Q: What does LAK on r2SCAN geometries give for an O atom (bonded to 2 In and 2 Zn; 2.88 Å from the defect) at an O vacancy holding one H (charge +1; as H on metal; the missing O was bonded to 2 In and 2 Zn; nearest metals Zn at 1.8 Å, In at 2.2 Å, In at 2.4 Å, Zn at 2.6 Å and Zn at 3.0 Å) in non-crystalline In-Zn oxide of metal composition In:Zn = 1:3 (remark: such values missed their lab check; a learned potential made the glass)?
A: The C_Q (e²qQ/h) of ¹⁷O is 2.41 MHz.